DFT results

low-density amorphous InGaZnO$_4$ (5.24 g/cm³), O atom (bonded to 1 In and 2 Ga; to 1 In, 2 Ga and 1 Zn without the defect; 2.40 Å from the defect) at an O vacancy holding two H (charge +2; as one H on metal and a hydroxyl; the missing O was bonded to 2 In and 2 Zn; nearest metals In at 2.0 Å, In at 2.2 Å, Zn at 2.2 Å, Zn at 2.3 Å and Ga at 3.4 Å) | HSE06 on r2SCAN geometries (remark: such values missed their lab check; a learned potential made the glass; the sign means little, as η is near 1) | C_Q(¹⁷O) -4.59 MHz